Simulation summary

crystal & space group & system & method & remark & ionization potential [eV] & observed \\
\hline
SrGeF6(110) surface & Fm-3m & 8.9 Å film & HISS & - & 10.29 & - \\
Sr3As2 & Immm & (010) surface, 11.9 Å film & sX-LDA & - & 3.34 & - \\
scheelite-type LuVO4 & I41/a & (101) surface, 4.5 Å film & hybrid DFT (HSE06) & - & 8.07 & - \\
CrGe2F6 & P-1 & sheet, 2 layers & HISS & - & 6.12 & - \\
ZrSn4S2Se8 & Cm & sheet, 2 layers & rVV10 & - & 5.99 & - \\
SnS & I4/m & (110) surface, 11.8 Å film & DFT (r2SCAN) & - & 5.51 & SnS (Pnma): ionisation energy 4.71 eV (single crystal, 300 K, XPS) \\
SrMg2H6(11-20) surface & P-31m & 10.2 Å film & hybrid DFT (HSE06) & doubtful: the cells may differ in a second way, such as a distortion that only some of them made, so their differences needn't come from the stated change & 6.01 & - \\
SrAu2SnS4(010) surface & I222 & 11.4 Å film & PBEsol+D3 & - & 5.34 & - \\